Relaxed structures from a DFT study of these cases:
- Mo(CO)6 adsorbed on a full inhibitor layer of methanesulfonic acid (bound by MeSO3H → CH3SO3* + ½ H2; 5.6 per nm²) on bare TiN(100)
- the reaction [CH3O3S]* + Mo(CO)6 → [CH3O3S]Mo(CO)5* + CO at a full inhibitor layer of methanesulfonic acid (bound by MeSO3H → CH3SO3* + ½ H2; 5.6 per nm²) on bare TiN(100)
- the reaction Mo(CO)6 → Mo(CO)5* + CO* at a full inhibitor layer of methanesulfonic acid (bound by MeSO3H → CH3SO3* + ½ H2; 5.6 per nm²) on bare TiN(100)
- Mo(CO)6 adsorbed on a full inhibitor layer of methanesulfonic acid (bound by MeSO3H → CH3SO3* + ½ H2; 5.6 per nm²), less one molecule per cell, on bare TiN(100)
- the reaction [CH3O3S]* + Mo(CO)6 → [CH3O3S]Mo(CO)5* + CO at a full inhibitor layer of methanesulfonic acid (bound by MeSO3H → CH3SO3* + ½ H2; 5.6 per nm²), less one molecule per cell, on bare TiN(100)
- the reaction Mo(CO)6 → Mo(CO)5* + CO* at a full inhibitor layer of methanesulfonic acid (bound by MeSO3H → CH3SO3* + ½ H2; 5.6 per nm²), less one molecule per cell, on bare TiN(100)

They can include metastable forms and reference structures, such as a clean host or a free molecule. Learned potentials proposed many of the starting structures, and made any amorphous part.

A slab (C14H27MoN80O32S9Ti80), relaxed in r2SCAN+rVV10 with the first 80 atoms held:
243
Lattice="13.3585 0 0 0 13.3585 0 0 0 30" pbc="T T F"
N 0 0 6
N 6.679 0 6
Ti 4.676 0.668 6
Ti 11.355 0.668 6
N 2.672 1.336 6
N 9.351 1.336 6
Ti 0.668 2.004 6
Ti 7.347 2.004 6
N 5.343 2.672 6
N 12.023 2.672 6
Ti 3.34 3.34 6
Ti 10.019 3.34 6
N 1.336 4.008 6
N 8.015 4.008 6
Ti 6.011 4.676 6
Ti 12.691 4.676 6
N 4.008 5.343 6
N 10.687 5.343 6
Ti 2.004 6.011 6
Ti 8.683 6.011 6
N 0 6.679 6
N 6.679 6.679 6
Ti 4.676 7.347 6
Ti 11.355 7.347 6
N 2.672 8.015 6
N 9.351 8.015 6
Ti 0.668 8.683 6
Ti 7.347 8.683 6
N 5.343 9.351 6
N 12.023 9.351 6
Ti 3.34 10.019 6
Ti 10.019 10.019 6
N 1.336 10.687 6
N 8.015 10.687 6
Ti 6.011 11.355 6
Ti 12.691 11.355 6
N 4.008 12.023 6
N 10.687 12.023 6
Ti 2.004 12.691 6
Ti 8.683 12.691 6
Ti 0 0 8.112
Ti 6.679 0 8.112
N 4.676 0.668 8.112
N 11.355 0.668 8.112
Ti 2.672 1.336 8.112
Ti 9.351 1.336 8.112
N 0.668 2.004 8.112
N 7.347 2.004 8.112
Ti 5.343 2.672 8.112
Ti 12.023 2.672 8.112
N 3.34 3.34 8.112
N 10.019 3.34 8.112
Ti 1.336 4.008 8.112
Ti 8.015 4.008 8.112
N 6.011 4.676 8.112
N 12.691 4.676 8.112
Ti 4.008 5.343 8.112
Ti 10.687 5.343 8.112
N 2.004 6.011 8.112
N 8.683 6.011 8.112
Ti 0 6.679 8.112
Ti 6.679 6.679 8.112
N 4.676 7.347 8.112
N 11.355 7.347 8.112
Ti 2.672 8.015 8.112
Ti 9.351 8.015 8.112
N 0.668 8.683 8.112
N 7.347 8.683 8.112
Ti 5.343 9.351 8.112
Ti 12.023 9.351 8.112
N 3.34 10.019 8.112
N 10.019 10.019 8.112
Ti 1.336 10.687 8.112
Ti 8.015 10.687 8.112
N 6.011 11.355 8.112
N 12.691 11.355 8.112
Ti 4.008 12.023 8.112
Ti 10.687 12.023 8.112
N 2.004 12.691 8.112
N 8.683 12.691 8.112
Ti 4.677 0.664 10.228
Ti 11.347 0.665 10.229
Ti 0.669 1.997 10.226
Ti 7.347 2.012 10.232
Ti 3.339 3.344 10.23
Ti 10.023 3.342 10.225
Ti 6.012 4.673 10.227
Ti 12.692 4.676 10.224
Ti 1.999 6.008 10.235
Ti 8.674 5.996 10.217
Ti 4.667 7.349 10.233
Ti 11.369 7.322 10.217
N 9.352 8.016 10.235
Ti 0.687 8.682 10.221
Ti 7.328 8.685 10.216
N 12.022 9.351 10.234
Ti 3.346 10.017 10.232
Ti 10.005 10.046 10.221
Ti 6.016 11.359 10.234
Ti 12.702 11.368 10.216
Ti 2.005 12.692 10.229
Ti 8.681 12.689 10.224
N -0.001 0.003 10.256
N 6.681 0.003 10.262
N 2.674 1.336 10.26
N 9.349 1.337 10.26
N 5.342 2.671 10.261
N 12.024 2.669 10.258
N 1.335 4.005 10.26
N 8.016 4.005 10.262
N 4.007 5.345 10.262
N 10.686 5.34 10.251
N 0.004 6.679 10.254
N 6.675 6.679 10.253
N 2.673 8.013 10.265
N 5.34 9.353 10.261
N 1.341 10.687 10.255
N 8.011 10.687 10.254
N 4.009 12.021 10.262
N 10.688 12.026 10.251
Ti 9.358 8.017 12.215
Ti 12.018 9.349 12.213
N 4.685 0.65 12.291
N 11.343 0.681 12.297
N 0.674 1.98 12.286
N 7.341 2.028 12.3
N 10.028 3.325 12.29
N 3.329 3.358 12.296
N 6.024 4.661 12.291
N 12.68 4.692 12.287
N 2.006 5.996 12.315
N 8.679 6.041 12.286
N 4.665 7.368 12.302
N 11.348 7.362 12.342
N 0.648 8.703 12.295
N 7.365 8.664 12.287
N 3.348 10 12.3
N 12.696 11.328 12.287
N 6.008 11.373 12.307
N 1.993 12.706 12.299
N 8.693 12.673 12.287
Ti 6.684 -0.001 12.375
Ti 2.672 1.334 12.372
Ti 9.351 1.338 12.371
Ti 5.346 2.673 12.372
Ti 12.018 2.667 12.369
Ti 1.329 4.005 12.371
Ti 8.029 4.022 12.383
Ti 4.009 5.349 12.371
Ti 10.697 5.356 12.362
Ti 6.678 6.682 12.359
Ti 13.347 6.686 12.36
Ti 2.654 8.015 12.374
Ti 5.353 9.352 12.374
N 10.026 10.005 12.351
Ti 1.339 10.687 12.366
Ti 8.025 10.679 12.365
Ti 4.006 12.018 12.375
Ti 10.682 12.011 12.356
Ti 13.35 13.349 12.362
O 6.941 0.133 14.401
O 9.123 1.223 14.397
O 2.923 1.446 14.394
O 5.102 2.539 14.39
O 12.252 2.748 14.386
O 1.077 3.831 14.38
O 8.308 4.216 14.402
O 10.523 5.242 14.367
O 4.282 5.465 14.394
O 6.452 6.57 14.38
O 0.159 6.805 14.419
O 5.652 9.459 14.402
O 7.842 10.548 14.403
O 1.577 10.775 14.401
O 3.754 11.884 14.402
O 10.899 12.09 14.392
O 13.088 13.19 14.39
O 2.321 7.93 14.452
S 7.958 0.829 15.245
S 3.952 2.118 15.246
S 13.284 3.413 15.239
S 9.342 4.924 15.221
S 5.31 6.142 15.24
S 11.937 12.765 15.234
S 1.228 7.363 15.278
S 6.686 10.114 15.252
S 2.609 11.443 15.254
H 2.327 5.324 15.571
H 7.787 8.083 15.725
H 12.874 10.654 15.726
H 4.977 0.069 15.794
H 0.948 1.36 15.789
H 6.339 4.095 15.782
H 3.688 9.41 15.762
H 8.962 12.155 15.842
H 10.269 2.885 15.905
O 8.849 6.09 15.899
O 7.421 1.92 16.005
O 3.42 3.191 16.035
O 12.757 4.486 16.025
O 4.77 7.213 16.03
O 11.414 0.46 16.05
O 6.152 11.167 16.067
O 2.065 12.497 16.061
C 1.93 6.086 16.233
O 0.677 8.346 16.211
C 0.537 2.2 16.342
C 5.939 4.936 16.342
C 7.361 8.895 16.309
C 3.239 10.217 16.333
C 12.516 11.507 16.299
C 4.556 0.903 16.351
C 9.867 3.758 16.415
C 8.543 12.996 16.388
H 2.733 6.545 16.806
H 3.703 0.582 16.945
H 1.307 2.691 16.932
H 6.719 5.432 16.917
H 1.145 5.681 16.863
H 6.554 8.525 16.938
H 8.126 9.392 16.901
H 2.394 9.858 16.917
H 11.671 11.242 16.93
H 13.325 11.935 16.884
H 9.299 0.132 16.992
H 5.315 1.392 16.956
H 13.052 1.892 16.953
H 8.983 3.493 16.991
H 10.625 4.244 17.024
H 5.106 4.627 16.969
H 3.978 10.711 16.959
H 7.681 12.688 16.975
O 10.395 9.174 17.749
C 11.476 8.846 17.955
C 12.632 6.335 18.544
Mo 13.353 8.251 18.468
O 12.171 5.316 18.793
C 0.594 10.165 18.826
C 1.838 7.622 19.107
O 0.894 11.211 19.192
O 2.84 7.27 19.535
C 12.793 8.292 20.334
O 12.458 8.323 21.436
